Task: estimate the DFT (LDA) result for Sc₆P₂As₃Sb (C2/m, no. 12).
Answer: density of states within about 0.4 eV of the Fermi level 0.176 states/eV per atom

Task: estimate the MS-PBEl result for indium-site lead (Pb_In) (6-fold site) in Pd₂In₃ (P3̄m1, no. 164) (1-in-18 replacement).
Answer: density of states within about 0.4 eV of the Fermi level 0.284 states/eV per atom

Q: What does TASK give for Pt10PbGeP2 (I4/mmm)?
A: The density of states within about 0.4 eV of the Fermi level is 0.361 states/eV per atom.

Q: What does DFT-PBEsol give for 2H-NbS₂?
A: The density of states within about 0.4 eV of the Fermi level is 0.715 states/eV per atom.

Task: estimate the r²SCAN+SOC result for boron-site carbon (C_B) in CaInB₂O₆ (R3̄, no. 148) (1-in-8 replacement).
Answer: density of states within about 0.4 eV of the Fermi level 0.389 states/eV per atom

Task: estimate the DFT-PBEsol result for Zr₃Ti₂Ag (P4/mmm, no. 123).
Answer: density of states within about 0.4 eV of the Fermi level 1.116 states/eV per atom

Q: What does WC give for Au substituting for Ir in MgIrZn (Imma) (25% Au)?
A: The density of states within about 0.4 eV of the Fermi level is 0.427 states/eV per atom.

Q: What does DFT-HSE06 give for Ca2Au4AgAl3 (C222)?
A: The density of states within about 0.4 eV of the Fermi level is 0.344 states/eV per atom.

Task: estimate the TM result for Hf3ZrC2N2 (R3m).
Answer: density of states within about 0.4 eV of the Fermi level 0.230 states/eV per atom

Q: What does GFN1-xTB (tight binding) give for TaW₃S₅Se₃ (Pm, no. 6) (remark: doubtful: the cell's symmetry or starting geometry may have kept it from a lower structure)?
A: The density of states within about 0.4 eV of the Fermi level is 0.335 states/eV per atom.

Q: What does MN15-L give for Sr₄Fe₃IrSi₄ (P4̄m2, no. 115)?
A: The density of states within about 0.4 eV of the Fermi level is 0.752 states/eV per atom.

Q: What does r²SCAN-L give for sulfur-site selenium (Se_S) (site 4 of 5) in ordered SnMoS₃.₅Te₀.₅ (Cm, no. 8) (1-in-28 replacement)?
A: The density of states within about 0.4 eV of the Fermi level is 0.415 states/eV per atom.

Task: estimate the DFT-PBEsol result for Hf substituting for Zr in ZrIrGa5 (P4/mmm) (1 in 4).
Answer: density of states within about 0.4 eV of the Fermi level 0.377 states/eV per atom

Q: What does vdW-DF3-opt1 give for O substituting for N in ScZrN2 (R-3m) (1 in 14)?
A: The density of states within about 0.4 eV of the Fermi level is 0.249 states/eV per atom.

Q: What does DFT-r2SCAN give for gallium-site zinc (Zn_Ga) in La₄GaSn₃ (Pmm2, no. 25) (1-in-4 replacement)?
A: The density of states within about 0.4 eV of the Fermi level is 0.802 states/eV per atom.

Task: estimate the DFT-HSE06 result for Ca₂Mg₃Ir (P6₃/mmc, no. 194).
Answer: density of states within about 0.4 eV of the Fermi level 0.492 states/eV per atom

Task: estimate the DFT-HSE06 result for a neutral Ni vacancy in NiAu7 (Fm-3m) (32-atom cell) (remark: doubtful: the average over energy may be far from the value at the Fermi level itself, and can even change the other way).
Answer: density of states within about 0.4 eV of the Fermi level 0.294 states/eV per atom

Q: What does DFT-PBEsol give for nitrogen-site phosphorus (P_N) in Sr₃MgN (R3̄m, no. 166) (1-in-7 replacement)?
A: The density of states within about 0.4 eV of the Fermi level is 0.798 states/eV per atom.

Q: What does PBEsol+D3 give for Cu₄Sn₃Pb₅ (P4̄3m, no. 215) (remark: doubtful)?
A: The density of states within about 0.4 eV of the Fermi level is 0.578 states/eV per atom.

Q: What does AM05 give for TiRuIrSn (I4̄m2, no. 119)?
A: The density of states within about 0.4 eV of the Fermi level is 0.387 states/eV per atom.

Q: What does AM05 give for platinum-site iridium (Ir_Pt) in NiAs-type PtSn (1-in-16 replacement) (remark: doubtful)?
A: The density of states within about 0.4 eV of the Fermi level is 0.346 states/eV per atom.

Task: estimate the r²SCAN+rVV10 result for ruthenium-site silver (Ag_Ru) in MgLaRu₂Ge₂ (P4mm, no. 99) (1-in-8 replacement).
Answer: density of states within about 0.4 eV of the Fermi level 0.461 states/eV per atom

Task: estimate the DFT-PBEsol result for aluminum-site zirconium (Zr_Al) in A15 Mo₃Al (Pm3̄n, no. 223) (1-in-8 replacement).
Answer: density of states within about 0.4 eV of the Fermi level 0.483 states/eV per atom

Q: What does DFT-r2SCAN give for SrHgSn (Cmc2₁, no. 36)?
A: The density of states within about 0.4 eV of the Fermi level is 0.169 states/eV per atom.

Q: What does r²SCAN+SOC give for aluminum-site cadmium (Cd_Al) in Y₃Zn₉Al₂ (C2/m, no. 12) (1-in-4 replacement)?
A: The density of states within about 0.4 eV of the Fermi level is 0.418 states/eV per atom.

Q: What does DFT-HSE06 give for a neutral tungsten monovacancy (V_W) (site 2 of 3) in NbW₃Se₇Te (P3m1, no. 156) (48-atom simulation cell)?
A: The density of states within about 0.4 eV of the Fermi level is 0.242 states/eV per atom.

Q: What does DFT-r2SCAN give for Mo₁₂RhPb₃ (Fm3̄, no. 202)?
A: The density of states within about 0.4 eV of the Fermi level is 0.717 states/eV per atom and the energy of mixing from Mo3Rh and Mo3Pb in the Pm-3n structure is -0.767 meV/atom.

Task: estimate the DFT-PBEsol result for silicon-site cobalt (Co_Si) in gupeiite (Fe₃Si) (1-in-8 replacement).
Answer: density of states within about 0.4 eV of the Fermi level 0.929 states/eV per atom, spin polarisation near the Fermi level 7.82 %, net spin moment of the cell 42.93 μB and largest spin moment on one atom 2.477 μB

Q: What does GAM give for LiSc₂Ni (P4/mmm, no. 123)?
A: The density of states within about 0.4 eV of the Fermi level is 1.044 states/eV per atom.

Task: estimate the DFT (LDA) result for phosphorus-site selenium (Se_P) in YFe₄P₁₂ (Im3̄, no. 204) (doped with 4.17% selenium).
Answer: density of states within about 0.4 eV of the Fermi level 0.499 states/eV per atom

Task: estimate the r²SCAN+SOC result for sulfur-site carbon (C_S) in TiS (P6̄m2, no. 187) (1-in-27 replacement).
Answer: density of states within about 0.4 eV of the Fermi level 0.402 states/eV per atom

Q: What does DFT-r2SCAN give for neutral zirconium on the silver site (Zr_Ag) in ZrAu₆Ag (C2/m, no. 12) (32-atom simulation cell)?
A: The density of states within about 0.4 eV of the Fermi level is 0.415 states/eV per atom.